Calculated properties

Hf3ZrS8 (space group I-42m)
functional: GGA-PBEsol
formation energy per atom: -1.38 eV/atom